First-principles data

- surface reaction Ru(CH3C(CH)CHC(CH2)CH3)_ads → Ru_ads + CH3C(CH)CHC(CH2)CH3_ads on Ru(10-15): optB88-vdW//rev-vdW-DF2 (remark: the same calculation in rev-vdW-DF2 missed its lab check; the barrier may be far too high, as the path may not begin at the reactant's lowest pose) activation energy (E_a) relative to the adsorbed reactant state 1.44 eV
- reaction Rh(CH2CHCHCH2)(Cp)* → Rh(cyclo[CCHCHCHCH])(CH2CHCHCH2)* + H* on Rh(211): r2SCAN+rVV10//rev-vdW-DF2 (remark: the same calculation in rev-vdW-DF2 missed its lab check; the slab's lower magnetic state isn't used) activation energy (E_a) relative to the adsorbed reactant state 0.50 eV, transition-state level on the energy profile, with the gas-phase reactant as zero -3.88 eV
- dissociation of adsorbed SiHCl2 into adsorbed SiHCl and Cl on Mo(110): r2SCAN+rVV10//rev-vdW-DF2 (remark: the same calculation in rev-vdW-DF2 missed its lab check; the saddle is mainly another motion than the bond's breaking) activation energy (E_a) relative to the adsorbed reactant state 0.01 eV
- CH3* → CH2* + H* on CH3-precovered Ir(111) (7.8 CH3/nm²), 1.03 nm² of surface per periodic cell: r2SCAN+rVV10//rev-vdW-DF2 (remark: the same calculation in rev-vdW-DF2 missed its lab check on clean surfaces' barriers) activation energy (E_a) relative to the adsorbed reactant state 0.27 eV, coverage-induced shift of the transition-state energy from its clean-surface value, both relative to the gas phase 0.99 eV
- reaction SiI* → I* + Si* on Si-terminated C49-TiSi2(021) (axes a < c < b): RPBE//rev-vdW-DF2 (remark: the barrier may be too low, as DFT didn't follow the whole path) activation energy (E_a) relative to the adsorbed reactant state 0.48 eV
- SiH2CH3* dissociation to SiHCH3* + H* on the CoSi2(110) surface exposing both Co and Si: r2SCAN+rVV10//rev-vdW-DF2 (remark: the same calculation in rev-vdW-DF2 missed its lab check) activation energy (E_a) relative to the adsorbed reactant state 0.20 eV
- SiHCl* dissociation to SiH* and Cl* on Mo/Si-terminated t-MoSi2(110): RPBE//rev-vdW-DF2 activation energy (E_a) relative to the adsorbed reactant state 0.24 eV